Calculated properties

GFN1-xTB (tight binding) predicts that ordered Zr0.25Ti0.75S2 in Cmmm (remark: doubtful: it relaxed to a cell whose proportions differ from the given one's by over 8%) has a volume of 19.2 Å³ per atom.
LDA predicts that Hf1 S2 Se2 Sn1 in P3m1 (at p = 1 GPa) has a volume of 22.2 Å³ per atom.